formula	space group	functional	result
Ba2BiVO6	Cmc2_1, orthorhombic	DFT-HSE06	calculated minimum direct energy gap 4.03 eV; bandgap calculated with spin–orbit coupling (SOC) 3.75 eV; calculated smallest same-k valence-to-conduction gap with SOC 3.75 eV
Ru2NbSn	I4/mmm, tetragonal	DFT-r2SCAN	mean Ru Bader volume 17.6 Å³; mean Nb Bader volume 13.1 Å³; mean Sn Bader volume 15.9 Å³
Sc2Rh2Ga3	C2/m, monoclinic	DFT-r2SCAN	real part of the relative permittivity at 633 nm -1.2; imaginary relative permittivity (2nk) at 633 nm 14
Tl2NbBr2Cl4	C2/m, monoclinic	r2SCAN+rVV10	Nb-projected spin moment magnitude from a calculation with spin-orbit coupling 0.60 μB
Pd6AgAu	P4/mmm, tetragonal	DFT-r2SCAN	plasma energy 5.70 eV; Fermi velocity v_F (rms) 4.36 ×10⁵ m/s; interconnect figure of merit ρλ 8.38 ×10⁻¹⁶ Ω m²; minimum unscreened plasma frequency 5.49 eV; maximum plasma energy ħω_p 5.80 eV; ρλ product along the best axis 8.27 ×10⁻¹⁶ Ω m²
PdPt5Cu6	P2/m, monoclinic	DFT-r2SCAN	C_abs/V of a small sphere in water (400–700 nm) 18 μm²/μm³; C_abs/V of a small sphere in water (700–1350 nm) 3.8 μm²/μm³
IrCuIn2	Amm2, orthorhombic	DFT-r2SCAN	L* (CIELAB colour) 80; a* (CIELAB colour) 3; CIELAB yellow-blue coordinate b* 4; C*_ab 5
NiSbAs	Pmn2_1, orthorhombic	DFT-r2SCAN	n(Ni 3d) per atom summed over filled states 8.8; Ni 3d-band center vs. E_F (occupied states) -2.67 eV; n(Sb 5s) per atom summed over filled states 1.7; Sb 5s-band center vs. E_F (occupied states) -9.55 eV; n(Sb 5p) per atom summed over filled states 3.2; Sb 5p-band center vs. E_F (occupied states) -3.65 eV
Sc2SeS2	Immm, orthorhombic	GW (G0W0 from r2SCAN)	calculated minimum direct energy gap 3.04 eV; quasiparticle weight at the valence band maximum 0.76; CBM quasiparticle weight Z 0.75; bandgap calculated with spin–orbit coupling (SOC) 2.54 eV; calculated smallest same-k valence-to-conduction gap with SOC 3.03 eV
CsVS3	P-1, triclinic	r2SCAN+rVV10	total magnetic moment per atom 0.00 μB per atom
NiRh4Ir4	I4/mmm, tetragonal	DFT-r2SCAN	nearest-neighbour Ni–Rh distance 2.66 Å; nearest-neighbour Rh–Ir distance 2.67 Å
Na2RhF5	Cmcm, orthorhombic	DFT-r2SCAN	energy offset between the first and second valence bands 0.00 eV